rhombohedral YAlO3 in No. 167, ε_[0001] = +0.5%, uniaxial by r2SCAN meta-GGA → computed direct gap E_g,dir 5.795 eV
tetragonal Mn3Ni3Cd2C2 in No. 99 by PET-OMat-S (machine-learned potential) → C44 57.43 GPa, VRH Poisson's ratio 0.294, longitudinal sound velocity v_l (polycrystalline) 5.127 km s⁻¹, isotropic aggregate V_S 2.770 km s⁻¹, Debye characteristic temperature from elastic data 402.7 K
SiGe in R3m by DFT (PBE) → average volume per atom 22 Å³/atom
AlB2-type TaB2 by DFT (PBEsol) → softest optical mode frequency at q = 0 (negative if unstable) 412.4 cm-1
orthorhombic ordered Ca0.5Sr0.5TiO3 in No. 25 by DFT (PBE) → computed direct gap E_g,dir 2.322 eV
tetragonal Tl3BrI2 in No. 123 by DFT (PBEsol) → shear modulus (VRH average) 9.96 GPa, Young's modulus E in the Hill approximation 26.28 GPa, C11 41.77 GPa, C12 15.64 GPa, C13 15.55 GPa
cubic CoNi3Si8 in No. 221, (001) biaxial strain, ε = -0.5% by r2SCAN meta-GGA (remark: doubtful) → density of electronic states g(E) within roughly 0.4 eV on either side of the Fermi level 0.137 states/eV per atom
rhombohedral ordered In0.8Ga0.2P0.6Sb0.4 in No. 160, (11-20) biaxial strain, ε = -3% by SevenNet-0 (machine-learned potential) → strain energy per atom 11.25 meV atom⁻¹, average in-plane stress (σ_xx + σ_yy)/2 (tensile > 0) -1.947 GPa